When NaAg2Mg2Ga3S8 [No. 3] is calculated with HSE, the computed direct gap Eg^dir is 2.67 eV, the computed band gap with SOC is 2.56 eV, the ρ_calc is 3.48 g/cc and the signed distance to the hull of all other phases (positive above) is 40 meV atom⁻¹.